Computed values

When Fe$_3$O$_3$N (Ima2) is calculated with r2SCAN meta-GGA, the cell volume per atom is 10 A^3/atom.
When Na$_3$Mo$_2$Br$_9$ (Cm) is calculated with r2SCAN+rVV10, the formation energy per atom is -1.1 eV per atom.
When Ni$_7$B$_2$C (Cmc2$_1$) is calculated with r2SCAN meta-GGA, the formation energy per atom is -0.1 eV per atom.
We ran r2SCAN+rVV10 on Tl$_4$SnSe$_2$S$_2$ (P$\bar{1}$) and found that its magnetic moment per atom is 0.0 Bohr magnetons per atom.